Simulation summary

[rigid-ion Morse (force field)] monoclinic Ti2SiO6 (space group C2): V/N = 16.6 Å³/atom
[r²SCAN] monoclinic Nb3TaN4 (space group Cm): V/N = 10.8 Å³/atom